Calculated properties

[r2SCAN+rVV10] Ga4SnAs2S in I-42m, #121: formation energy = -0.34 eV/atom
[HSE06 hybrid DFT] YScN2 in R-3m, #166: formation energy = -1.88 eV/atom
[r2SCAN+rVV10] Tm3N2 in P-3m1: formation energy = -1.74 eV/atom
[r2SCAN meta-GGA] monoclinic LaCu6: formation energy = -0.11 eV/atom
[r2SCAN+rVV10] Bi2HgSe4 in C2/m: formation energy = -0.39 eV/atom
[r2SCAN+rVV10] Ag7CoSb8S8 in P1: formation energy = -0.10 eV/atom
[r2SCAN meta-GGA] Cu5Au in Cmmm, #65: formation energy = -0.02 eV/atom
[r2SCAN meta-GGA] MgAgAl in Amm2, #38: formation energy = -0.13 eV/atom
[r2SCAN+rVV10] Tl2Mo2TeO9 in C2/c, #15: formation energy = -1.69 eV/atom
[r2SCAN+rVV10] Hg3BeS4 in Pmn21, #31: formation energy = -0.44 eV/atom
[r2SCANh] FeSbS in P21/c, #14: formation energy = -0.12 eV/atom
[r2SCAN+D4] hexagonal GST-147 in P-3m1, #164: formation energy = -0.11 eV/atom; vs measured: formation enthalpy = -135.32 kJ/mol (layered tetradymite-like, 298 K, silver-saturated, extrapolated from 455-505 K, EMF of galvanic cells)
[r2SCAN+U] pyrochlore Lu2Mn2O7: formation energy = -2.89 eV/atom
[r2SCAN meta-GGA] Ir2Sn2Si in P63/mmc, #194: formation energy = -0.16 eV/atom
[r2SCAN meta-GGA] NdOs2GeC in Cmcm, #63: formation energy = -0.39 eV/atom
[r2SCAN meta-GGA] LaMoO5 in P21/c, #14: formation energy = -2.63 eV/atom